- YAgHfS4 (Imma), calculated at 600 K: r²SCAN frequency below which heat is carried in 100 nm grains (50%) 37 cm-1, frequency below which heat is carried in 100 nm grains (90%) 164 cm-1